* Fe3Pt (Cmcm): r²SCAN DOS at E_F 0.61 per eV per atom